First-principles data

With r2SCAN+U, we obtain for Ruddlesden-Popper Fe2Sr3O6 a specific heat capacity at constant volume c_V (T = 298 K) of 0.485 J g⁻¹ K⁻¹.

With r2SCAN+rVV10, we obtain for zinc beryllium telluride (ZnBeTe2) (Pmn2_1, #31) a specific heat capacity at constant volume c_V (T = 298 K) of 0.272 J g⁻¹ K⁻¹.

With r2SCAN meta-GGA, we obtain for LaBi2O4I (P4/mmm) a specific heat capacity at constant volume c_V (T = 298 K) of 0.234 J g⁻¹ K⁻¹.

With r2SCAN meta-GGA, we obtain for LiLa4AuO8 (Cmmm) a specific heat capacity at constant volume c_V (T = 298 K) of 0.329 J g⁻¹ K⁻¹.